Crystal & Space group & Functional & Remark & Result \\
\hline
rhombohedral niobium gallium carbide (Nb₂GaC) & R3̄m, No. 166 & RPA@r²SCAN & - & energy difference ΔE with respect to the R3m phase 75.98 meV atom⁻¹ \\
orthorhombic Sr₃PbS₄ & Pmmm, No. 47 & r²SCAN & without LO-TO splitting & top zone-centre optical mode 242 1/cm \\